{"formula": "zinc-blende InP", "case": "N interstitial (N_i)", "xc": "r2SCAN+rVV10", "Bader charge on N for defect charge state q = +2 [e]": -1.66}